Computed values

BeCu2SiS4 [I-42m] | r2SCAN+D4 | static dielectric constant κ 8.6
Ba3CaTa2O9 [P-3m1] | r2SCAN+D3(BJ) | static dielectric constant κ 42.1; vs observed: static permittivity 30 (ceramic, at microwave frequency)
LiZnH$_3$ [R$\bar{3}$c] | r2SCAN (remark: doubtful: two programs disagree under PBEsol) | static dielectric constant κ 11.3
InGaAlN3 [Pmm2] | PBEsol (remark: doubtful) | static dielectric constant κ 10.9